KAsO₃ (potassium metaarsenate) [R3̄, No. 148] by PET-OMat-S (machine-learned potential) -> VRH shear modulus G 43.08 GPa, Young's modulus E in the Hill approximation 107.6 GPa, C11 194.8 GPa, C12 71.70 GPa, C13 19.83 GPa, C33 92.98 GPa
MgLi₂SnSe₄ [I4̄, No. 82] by PET-OMAD-S (machine-learned potential) -> VRH shear modulus G 12.03 GPa, Young's modulus E in the Hill approximation 31.99 GPa, C11 40.34 GPa, C12 24.11 GPa, C13 27.80 GPa, C33 43.20 GPa
Ba2AlIn3Se4Te4 [Pm] by PET-MAD-S 1.6 (machine-learned potential) -> VRH shear modulus G 12.23 GPa, Young's modulus E in the Hill approximation 31.31 GPa, ω_max(Γ) of the simulation cell 347.5 cm-1, BaAl₂Se₂Te₂–BaIn₂Se₂Te₂ mixing energy (Cccm endmembers as reference) 4.547 meV atom⁻¹, VRH Poisson's ratio 0.280, aggregate compressional wave velocity VP 2.833 km/s
Sc₄La₃BiO₁₂ [P1, No. 1] by MACE-MPA-0 (machine-learned potential) -> VRH shear modulus G 67.76 GPa, Young's modulus E in the Hill approximation 171.0 GPa, ω_max(Γ) of the simulation cell 660.1 cm-1, ScBiO₃–ScLaO₃ mixing energy (Cc endmembers as reference) 7.967 meV atom⁻¹, VRH Poisson's ratio 0.262, aggregate compressional wave velocity VP 5.920 km/s